With LDA, we obtain for Ra$_2$YAsO$_6$ (space group Fm-3m, no. 225) (remark: doubtful) a harmonic mean of the directional hole effective masses of 1.714 m₀. With TASK, we obtain for CsK2RbAu2P2 (space group Pm) a calculated energy gap of 1.81 eV.